Formula, Symmetry, System, Method, Remark, Result
"hydroxylated anatase TiO2(001), with 4.7 terminal OH per nm²", -, "etch step *Ti + *OH + HF(g) + NH3(g) → *Ti-F + H2O(g) + NH3(g) (HF turning OH into H2O, with NH3 as the proton's relay), 1.28 nm² cell", rev-vdW-DF2//r2SCAN+rVV10, not checked against measurements; a barrierless path may exist; a higher saddle may lie on the way; the saddle covers only a later part of the step, "ETS − EIS 0.13 eV; apparent activation barrier relative to the separated reactants -1.41 eV; overall energy barrier, desorption included (largest energy rise from any state to any later state) 1.17 eV"
α-cristobalite SiO2(101) terminated by 4.9 non-geminal single silanol groups per nm², -, "reaction O-SiH3* + NH3 → O-SiH2(NH2)* + H2 (co-reactant's ligand exchange; following O-H* + SiH3(NiPr2) → O-SiH3* + HNiPr2; the grafted Si is bonded to one O of the surface), cell cross-section 1.63 nm² parallel to the surface", transition-state theory on rev-vdW-DF2//r2SCAN+rVV10, r2SCAN+rVV10 missed its lab check on barriers; a higher saddle may lie on the way, "log10(rate/s⁻¹) per free site from the gas at 1 Torr, 100 °C -6.4; log10(rate/s⁻¹) per free site from the gas at 1 Torr, 200 °C -5.0; log10(rate/s⁻¹) per free site from the gas at 1 Torr, 300 °C -4.1; log10(rate/s⁻¹) per free site from the gas at 1 Torr, 400 °C -3.5; base-10 logarithm of the rate constant (s⁻¹) at 100 °C, with the adsorbed state as the initial state -5.0; base-10 logarithm of the rate constant (s⁻¹) at 200 °C, with the adsorbed state as the initial state -1.9"
amorphous InGaZnO4 generated with a cooling rate of 3 K/ps, -, "O atom (bonded to 2 In and 2 Zn; 3.24 Å from the defect) at interstitial H (charge +1; as a hydroxyl; nearest metals Ga at 2.5 Å, Zn at 2.7 Å, Zn at 2.7 Å, In at 2.8 Å and Zn at 2.8 Å)", LAK on r2SCAN geometries, "such values missed their lab check; a learned potential made the glass; the sign means little, as η is near 1", ¹⁷O quadrupolar coupling constant C_Q -1.18 MHz
Si(001)-(2×1) surface covered with adsorbed hydrogen, -, "band of the bend of SiH bonded to two Si (mixed with the bend of H bonded to two Si; the lower in wavenumber of 2 such; one mode per cell) at the reacting site after the step H* + H* → H2(g) (with both atoms from the first of two neighbouring top atoms that aren't dimerised (SiH-H and SiH-H); each site atom also has an outer H), cell covering 2.4 square nanometres", rev-vdW-DF2, not checked against measurements; the product may have lower forms, "integrated IR absorption intensity per cell, polarised along the surface normal 0.0 km/mol"
Si(OSiH3) + Cl⁺ dissociation channel of isolated SiCl(OSiH3)⁺, -, -, ωB97M-V//ωB97X-D3(BJ), not checked against measurements, dissociation energy (T = 0 K) 8.62 eV
cubic TiSrO3, -, "lanthanum atom occupying a titanium lattice site (La(Ti)), optimal growth conditions for doping, La at -7.53 eV and Ti at -8.87 eV on a chemical-potential scale where the pure elements are 0", r2SCAN with HSE06 band edges, not converged with the cell's size; not checked against measurements, "defect formation energy ΔHD,q (q = +1, EF = EV) 2.94 eV; defect formation energy ΔHD,q (q = 0, EF = EV) 4.10 eV; defect formation energy ΔHD,q (q = -1, EF = EV) 4.80 eV; formation energy for EF in the middle of the band gap 3.13 eV"
CH3CC(ads) on Ir(111), -, -, RPBE//rev-vdW-DF2, the same calculation in rev-vdW-DF2 missed its lab check, "E_f (vs. CH4(g), H2(g)) 3.76 eV"
dissociation of adsorbed CH2NH2 to adsorbed CH2NH and H on Sc/Si-terminated ScSi(010) (unit cell with c < a < b), -, -, r2SCAN+rVV10//rev-vdW-DF2, not checked against measurements, ΔEr (each adsorbed species calculated separately) -0.01 eV
single F_Si defect 5.1 Å beneath the Si-terminated PtSi(011) surface, -, axes chosen so that b < a < c, rev-vdW-DF2, this method missed its lab check on pure metals, "E_sub (F from HF(g) − ½H2(g), Si to Si(s)) 2.41 eV"
SiCl2OH* → SiClOH* + Cl* on the Si-terminated tetragonal WSi2(112) surface, -, -, harmonic transition-state theory on optB88-vdW//rev-vdW-DF2, the same calculation in rev-vdW-DF2 missed its lab check on barriers; the saddle is mainly another motion than the bond's breaking, "log10(k1/s⁻¹), forward step, T = 200 °C 9.6; log10(k1/s⁻¹), forward step, T = 300 °C 10.1; log10(k1/s⁻¹), forward step, T = 400 °C 10.5; log10 of the reverse reaction rate per site in s⁻¹ at unit coverages and 300 °C 6.9"
amorphous InGaZnO_x (In/Ga/Zn molar ratio 1/3/2), -, "O atom (bonded to 1 In, 1 Ga and 1 Zn; 3.00 Å from the defect) at an O vacancy holding one H (charge +1; as H on metal; the missing O was bonded to 2 Ga and 1 Zn; nearest metals Ga at 2.0 Å, Ga at 2.0 Å, Zn at 2.9 Å, Ga at 3.2 Å and Ga at 3.3 Å)", LAK on r2SCAN geometries, such values missed their lab check; a learned potential made the glass, ¹⁷O quadrupolar coupling constant C_Q 4.65 MHz
Al, Fm-3m, "cleavage fracture on a (111) plane decorated with Re_Al substitutional defects, Re areal density 3.63 nm⁻², i.e. 1 per 4 in-plane primitive cells, uncharged cell, interlayer spacing 2.30 Å at the cut", r²SCAN, -, decohesion stress at 2.2 Å opening without atomic relaxation 3.03 GPa
reaction Ru(acac)3(g) + 12 O2(g) → Ru(s) + 15 CO2(g) + 21/2 H2(g), -, acac: acetylacetonate, r2SCAN+rVV10//rev-vdW-DF2, "this method missed its lab check, putting depositions too far uphill", reaction energy without zero-point or thermal corrections -43.67 eV; reaction free energy at 200 °C with each gas at 1 bar -52.59 eV; reaction free energy at 300 °C with each gas at 1 bar -54.07 eV; reaction free energy at 400 °C with each gas at 1 bar -55.59 eV
isolated neutral Sr–Xe atom pair, -, "different orbitals for different spins, lowest state found", scalar-relativistic r2SCAN, -, net number of unpaired spins at a separation of 4.4 Å 0.00
gaseous IrMeF⁺, -, "singlet, rearranged, cation of: fluoro(methyl)iridium", ωB97X-D3(BJ), -, Hirshfeld charge of the iridium atom 0.58 e; Hirshfeld charge of the fluorine atom -0.12 e
an intermediate of the gas-phase ligand exchange CoCl2 + Al(CH3)3 → Co(CH3)Cl + Al(CH3)2Cl, -, "quartet, with both the old and the new bonds", PBE0-D3(BJ)//ωB97X-D3(BJ), not checked against measurements, enthalpy relative to the separated reactants at 298 K -133.4 kJ/mol
rutile SnO2, P42/mnm, "interstitial W, in the growth that favours it most, with chemical potentials relative to the elements of -0.93 eV for W", r2SCAN with HSE06 band edges, a lower state may be missing; an unsure finite-size correction; not checked against measurements, "defect formation energy ΔHD,q (q = +5, EF = EV) -5.97 eV; defect formation energy ΔHD,q (q = +4, EF = EV) -4.93 eV; defect formation energy ΔHD,q (q = +3, EF = EV) -2.87 eV; formation energy for EF in the middle of the band gap 0.77 eV"
InGaZnO4 in the R3m structure with 11.1% Nb occupancy of the Ga positions (dopant density 1.4×10²¹ cm⁻³), -, "crystal with separate Ga and Zn layers, neutral dopants in a periodic supercell, undoped r2SCAN lattice parameters, Cs site symmetry, without SOC", HSE06 on r2SCAN geometries, "not checked against measurements; another form is close in energy, and other methods may prefer it", calculated mean energy of the majority-spin Nb d level in the gap (above the valence band edge) 2.88 eV; calculated bottom of the majority-spin Nb d level in the gap (above the valence band edge) 2.88 eV; calculated top of the majority-spin Nb d level in the gap (above the valence band edge) 2.89 eV; filling of the majority-spin Nb d level in the gap 100 %; share on Nb of the majority-spin Nb d level in the gap 76 %
the gas-phase dissociative ionization e⁻ + Se(CF3) → Se + CF3⁺ + 2 e⁻, -, -, r2SCAN-D4//ωB97X-D3(BJ), not checked against measurements, "Eth (thermochemical, 0 K) 11.70 eV"
4H-SiC, P6_3mc, "cobalt atom occupying a silicon lattice site (Co(Si)), at a hexagonal (h) Si lattice site, total spin moment 4 μB in the -1 charge state and 3 μB in the -2 charge state", HISS + one-dimensional multiphonon theory with HSE06 coupling, "the spin is unsure; from an extrapolated curve; other routes probably dominate; such values missed their lab check badly, and real capture can be far faster", "hole capture cross-section σp at 300 K via direct multiphonon emission, defect charge q = -2 before capture 1.4e-24 cm²"
tungstenite (WS2), P6_3/mmc, gadolinium atom occupying a tungsten lattice site (Gd(W)), r2SCAN+rVV10 with HSE06 band edges, this method missed its lab check, most positive stable charge state 0.00 e
loss of CF3 from B(CF3)2 to give B(CF3) in the gas phase, -, -, PBE0-D3(BJ)//ωB97X-D3(BJ), not checked against measurements, 0 K bond dissociation energy 3.46 eV
"amorphous Si40C44H60 (SiC:H, [H] = 42 at.%)", -, "one Cl2 molecule, min.-energy site, 1 cell, d(center–nearest atom) = 2.67 Å in pristine glass, min. contact d(Cl···H) = 2.07 Å", r2SCAN on r2SCAN+rVV10 geometries, "not checked against measurements; the glass is a bond-switching model; for the intact gas, which may also react with the glass", "gas insertion energy E_ins (w.r.t. the free gas, negative for binding) -0.04 eV"
*RhCl(CO)2 → *Rh(CO)2 + *Cl on Rh(111) predosed with oxygen to 9.9 atoms nm⁻², -, 1.01 nm² of surface per periodic cell, harmonic transition-state theory on rev-vdW-DF2, "this method missed its lab check on clean surfaces' barriers; the layer rearranges into a higher form than its reference, and a lower one may exist; the search may have missed a lower arrangement of the layer", "log10(k1/s⁻¹), forward step, T = 200 °C 5.7; log10(k1/s⁻¹), forward step, T = 300 °C 6.9; log10(k1/s⁻¹), forward step, T = 400 °C 7.8; log10 of the reverse reaction rate per site in s⁻¹ at unit coverages and 300 °C 11.2; log10 γ (reaction probability per gas-phase collision with the surface, no blocking by the layer, 300 °C) 0.0"
polar dissociation of an isolated AlH2(OSiH3) molecule to AlH(OSiH3)⁺ and H⁻ by electron impact, -, -, B2GP-PLYP-D3(BJ)//ωB97X-D3(BJ), not checked against measurements, "Eth (thermochemical, 0 K) 9.93 eV"
the reaction CH3NCHO* → CH3NCO* + H* on Cu(111), -, -, r2SCAN+rVV10//rev-vdW-DF2, the same calculation in rev-vdW-DF2 missed its lab check, "forward barrier Ea,fwd, referenced to the adsorbed reactant 1.33 eV"
"titanium-doped HfO2, monoclinic P21/c polymorph, 6.25% cation-site doping", -, "epitaxially strained to the (001) plane of the polar phase at +1% biaxial strain, in its own lowest-energy orientation, single Hf30Ti2O64 SQS", r2SCAN+rVV10, not checked against measurements, smallest of the three pseudocubic lattice parameters 5.048 Å; intermediate axis length of the pseudocubic unit cell 5.190 Å; largest pseudocubic lattice parameter 5.274 Å
Hf0.5Zr0.5O2 (Pca2₁), -, "epitaxially strained to the (111) plane of the polar phase at +3% biaxial strain, in its own lowest-energy orientation, single Hf16Zr16O64 SQS", r2SCAN+rVV10, -, average Bader charge of Hf 2.74 e; average Bader charge of Zr 2.69 e; average Bader charge of O -1.36 e
an isolated pair of neutral O and Ne atoms, -, "lowest electronic state found, relative to the separate atoms", scalar-relativistic Hartree-Fock, not checked against measurements, interaction energy at a separation of 1.3 Å 6.548 eV; interaction energy at a separation of 1.4 Å 5.443 eV; interaction energy at a separation of 1.5 Å 3.682 eV; interaction energy at a separation of 1.6 Å 2.449 eV; interaction energy at a separation of 1.8 Å 1.072 eV; interaction energy at a separation of 2 Å 0.463 eV
Si3N4 on the polar faces of Al0.25Ga0.75N, -, N atom (bonded to 3 Si at 1.61 to 1.72 Å; 3.4 Å from the defect's centre; 5.6 Å into the amorphous Si3N4 from the interface at the N face (000-1) of Al0.25Ga0.75N) at an N vacancy (charge -1; 3.4 Å into the amorphous Si3N4 from the interface at the metal face (0001) of Al0.25Ga0.75N) in a stack, HSE06 ΔSCF, atoms' shifts narrowly missed their lab check; one small model of the interface; includes this model's interface dipole, N 1s binding energy minus its average over interior sites of the Al0.25Ga0.75N without the defect -0.49 eV
polar o-Hf0.5Zr0.5O2 with 12.5% of the cations replaced by Ga and 3.12% of the O sites left vacant as compensation, -, "single-domain (001) epitaxial film at 0% in-plane biaxial strain, single Hf14Zr14Ga4O62 SQS, 1 ∥ long axis, 3 ∥ polarization defined relative to the fluorite phase", GGA-PBEsol, not checked against measurements, e33 piezoelectric coefficient -1.29 C/m2; e31 piezoelectric coefficient -1.29 C/m2; e32 piezoelectric coefficient -1.51 C/m2; e15 piezoelectric coefficient -0.12 C/m2; e24 piezoelectric coefficient 0.63 C/m2
a Si dangling bond (backed by two O and one Si) near the interface of SiO2 on Si(001) (model 2), -, "0.9 Å into the amorphous SiO2 from interface 1, total charge 0, reaction: Si-H + H′2 → Si-H′ + HH′", r²SCAN, one path at one site in one model; the same calculation in HSE06 missed its lab check, energy of the initial state with respect to a lone neutral passivated site and a free H2 molecule 0.08 eV; transition-state energy relative to the isolated neutral passivated site and gas-phase H2 2.32 eV; energy of the final configuration relative to an isolated uncharged passivated centre and one H2 molecule in vacuum -0.03 eV